Crystal; Case; Theory; Mean length of the bonds involved in the stretch [Å]; Longitudinal interatomic force constant (Cartesian IFC) of the bond [eV/Å²]
α-cristobalite SiO₂(101) surface with 4.9 single silanol groups per nm²; "band of the O-H stretch of OH bonded to Hf (the 3rd highest in wavenumber of 3 such; one mode per cell) at the reacting site before the step Hf-O-H* + Zr(NMe2)4 → Hf-O-Zr(NMe2)3* + HNMe2 (earlier: HfCl4 binds at O-H and loses Cl as HCl, then H2O replaces the grafted group's Cl with OH, releasing HCl (three times)), slab model with a cell area of 1.6 nm²"; r²SCAN+rVV10; 0.962; 49.6